Calculated properties

Calculations on interstitial Cu at the Σ5 (210)[001] symmetric tilt grain boundary in rock-salt TiN (lowest-energy interstitial site, one solute atom per 0.80 nm²) with r2SCAN (remark: not checked against measurements) yield a segregation energy from an interstitial site in bulk TiN (negative if bound) of -6.92 eV.